First-principles data

Q: What does r2SCAN+rVV10 give for single-layer In₂Se₃ (α-In₂Se₃ prototype) (at -2% biaxial strain, uniform polarization reversal at fixed lattice, starting with the fourfold metal below and sixfold above, s is the path length over all atoms) (remark: not checked against measurements)?
A: The electrostatic potential step at s = 0.4 Å (vacuum above minus below) is -1.36 V, the electrostatic potential step at s = 0.76 Å (vacuum above minus below) is -1.29 V, the electrostatic potential step at s = 1.15 Å (vacuum above minus below) is -1.12 V, the electrostatic potential step at s = 1.59 Å (vacuum above minus below) is -0.84 V, the electrostatic potential step at s = 1.98 Å (vacuum above minus below) is -0.51 V and the electrostatic potential step at s = 2.5 Å (vacuum above minus below) is 0.03 V.